gas-phase reaction TiF4(py) → TiF4 + pyridine, py: pyridine | ωB97M(2)//PBE0-D3(BJ) (remark: not checked against measurements) | bond dissociation energy at 298 K (as an enthalpy) 84.0 kJ/mol
beta-Si$_{3}$N$_{4}$, Mg interstitial (Mg$_{\mathrm{i}}$), in the lowest form on its migration path | DFT-PBEsol (remark: not checked against measurements) | lowest principal value of the elastic dipole tensor for q = +2, E$_{F}$ = E$_{VBM}$ (positive = expansive) 0.0 eV | intermediate principal component of the defect elastic dipole in charge state +2, Fermi energy at the valence-band maximum, positive for a defect that expands the host 4.9 eV | maximum eigenvalue of the elastic dipole tensor P$_{ij}$ for q = +2 and E$_{F}$ = E$_{VBM}$ (positive = expansive) 4.9 eV
e + ZrClBr → Br + ZrCl+ + 2e (dissociative ionization, gas phase) | CCSD(T)//ωB97X-D3(BJ) (remark: not checked against measurements) | minimum energy thermochemically required for the reaction at 0 K 11.26 eV
clean TiN(100) surface, bis(cyclopentadienyl)ruthenium adsorbed on a full inhibitor layer of butanethiol (bound by BuSH → C4H9S* + ½ H2; 5.6 per nm²), less one molecule per cell,, 1.78 nm² cell | optB88-vdW//r2SCAN+rVV10 (remark: not checked against measurements; the reference layer relaxed to a lower form) | molecular adsorption energy, E(surface + molecule) − E(surface) − E(molecule) -0.66 eV
Mo_n cluster (n = 2) on Si$_{0.5}$Ge$_{0.5}$(100)-(2×1) precovered with one H per dimerized surface atom, lowest form found, including any reaction with the surface | HSE06+D3(BJ)//r2SCAN+rVV10 (remark: the same calculation in r2SCAN+rVV10 missed its lab check; it reacts with the surface, and a lower structure may well be missing; the program warned about an electronic state) | E$_{bind}$ per atom, free-atom reference (positive = stable) 3.42 eV
monoclinic HfO$_{2}$, F-Al pair (F$_{\mathrm{O}}$–Al$_{\mathrm{Hf}}$), charge +1, spin 1/2, on the O site with 3 Hf at a mean 2.08 Å, about C1 symmetry, nucleus: Hf with 6 O at 2.02 to 2.23 Å and 1 F at 2.21 Å, 2.19 Å from the atom with the most spin | PBEsol on HSE06 geometries (remark: a lower, rearranged state exists; the isotropic part lacks core polarization) | isotropic hyperfine coupling constant of ¹⁷⁷Hf -10.5 MHz | b(¹⁷⁷Hf) in A∥ = a + 2b 0.77 MHz
polar orthorhombic (Pca21) ZrO2 with La on 12.5% of the cation sites and F on 6.25% of the anion sites, stress-free, one quasi-random Zr28La4O60F4 cell | r2SCAN+rVV10 | mean Born effective charge on La atoms 4.30 e | mean Born effective charge on Zr atoms 5.31 e | mean Born effective charge on O atoms -2.66 e | mean Born effective charge on F atoms -1.56 e
rutile TiO2 with 2 Al for Ti and 1 O vacancy in 8 formula units, lowest arrangement found, (101) film clamped to the lattice of MoO2, space group P1, the ideal rutile cell's axes | DFT (LDA) (remark: the same calculation in r2SCAN+rVV10 missed its lab check; the cell is polar, so this may be a frozen ferroelectric's response; r2SCAN+rVV10 missed a lab check of how strain shifts anatase's soft mode; undoped rutile TiO2 comes out much too soft) | wavenumber of the soft transverse optical phonon polarised along a 220 1/cm | soft-mode frequency along the b axis 106 1/cm | c-axis soft-mode frequency 117 1/cm | soft-mode fraction of the ionic dielectric tensor component ε$_{ion}$,aa 0.28 | proportion of the ionic dielectric response along b arising from the soft phonon 0.11 | ratio of the soft-mode dielectric strength to the ionic permittivity along c 0.51
MoO2Cl2 adsorbed on bare Cu(100), coverage 0.99 per nm², intact | r2SCAN+rVV10 (remark: at best metastable, as a reacted form is lower in r2SCAN+rVV10) | E$_{def}$,surf 0.16 eV | molecular deformation energy on adsorption 2.35 eV | interaction energy of the strained adsorbate and surface in the distortion/interaction analysis -4.61 eV | nonlocal dispersion contribution to the adsorption energy -0.54 eV | change in zero-point energy upon adsorption 0.00 eV | highest harmonic vibrational frequency of the adsorbate 852 1/cm
β-Ga2O3 (space group C2/m), vacancy of Ga next to a vacancy of O, charge -1, on the Ga site with 4 O at 1.84 to 1.87 Å, the Ga site with 4 O at 1.84 to 1.87 Å, the O site with 3 Ga at 1.84 to 1.94 Å and the Ga site with 4 O at 1.84 to 1.87 Å, atom: Ga with 6 O at 1.93 to 2.03 Å, part of the defect | PBEsol ΔSCF on r2SCAN geometries (remark: such values missed their lab check, which had only other elements) | Ga 2p BE shift referenced to the mean over Ga sites in the pristine host -0.62 eV
C49 ZrSi2(001) / 4 atomic planes of hcp Ru(0001) / C49 ZrSi2(001) junction, listed from the bottom up, matched at 4:17:4 surface cells, strained by up to 2.5%, each crystal's close-packed rows turned from the last one's by 10° then 10° | DFT-r2SCAN (remark: an idealized interface) | interlayer spacing (between the lower ZrSi2 and the Ru) 2.06 Å | shortest Si–Ru distance across the interface between the lower ZrSi$_{2}$ and the Ru layer 2.31 angstrom | shortest Zr–Ru distance across the interface between the lower ZrSi$_{2}$ and the Ru layer 2.51 angstrom
gas-phase dissociation InH(OEt) → In(OEt) + H | B2GP-PLYP-D3(BJ)//ωB97X-D3(BJ) (remark: not checked against measurements) | 0 K bond dissociation energy 0.73 eV